Calculated properties

We ran r2SCAN on BaNi₂Fe₂N₄ (space group Cmmm, No. 65) and found that its crystallographic density D_x is 4.89 g/cm^3, its decomposition energy (negative if stable) is 233 meV atom⁻¹, its energy of cohesion is 4.54 eV/atom and its density of states at the Fermi level is 0.33 per eV per atom.